Calculations on In4NP2Sb (P3m1) (P3m1 configuration, 20% heteroatomic pairs) with PBEsol yield a volume of 24.7 Å³ per atom.
Calculations on Sc2V2O7 (C2/m) (in the ferromagnetic phase) with SOGGA yield a magnetic moment of 0.18 μB per atom.